DFT results

bare Ru(0001), Ru atom (bonded to H and 6 C, and to 3 Ru of the surface) of intact adsorbed RuCp2, coverage 0.99 per nm² by RPBE ΔSCF on r2SCAN+rVV10 geometries (remark: not checked against measurements; partly dissociated, with a bond stretched by over 18%; less sure for a transition metal in a compound) -> core-level Ru 3d5/2 binding-energy shift (relative to Ru bonded to 10 C in gaseous RuCp2, after adding the adsorbate-free surface's work function) -0.91 eV
clean (110) surface of molybdenum, Ru atom (bonded to 6 C, and to 4 Mo of the surface) of intact adsorbed Ru(EtCp)2, θ = 0.89 nm⁻² by PBEsol ΔSCF on r2SCAN+rVV10 geometries (remark: not checked against measurements; partly dissociated, with a bond stretched by over 18%; less sure for a transition metal in a compound) -> core-level Ru 3d5/2 binding-energy shift (relative to Ru bonded to 10 C in gaseous Ru(EtCp)2, after adding the adsorbate-free surface's work function) -0.81 eV
OH-terminated amorphous InGaZnO4 (6.9 OH nm⁻²), Ru atom (in a molecule with no bond to the surface; bonded to 10 C) of intact adsorbed RuCp2, θ = 0.86 nm⁻² by HSE06 ΔSCF on r2SCAN+rVV10 geometries (remark: not checked against measurements; one small patch, and a learned potential made the glass; the surface is metastable, as it has a lower form; less sure for a transition metal in a compound) -> core-level Ru 3d5/2 binding-energy shift (relative to Ru bonded to 10 C in gaseous RuCp2) -0.38 eV